At the r2SCAN with semicore states level, a Ga atom (bonded to 4 O at 1.79 to 1.90 Å) in amorphous InGaZnO4 (pristine, quenched model 8) (remark: such values missed their lab check; a learned potential made the glass) shows a ⁷¹Ga quadrupolar coupling constant C_Q of 20.9 MHz.